Calculated properties

triclinic HfSnPtSeS5 in P1, triclinic; BEEF-vdW (remark: doubtful: the cell and its end members may not have kept one structure); mixing energy relative to HfSnPtS6 and HfSnPtSe6 in the P312 structure -2.427 meV atom⁻¹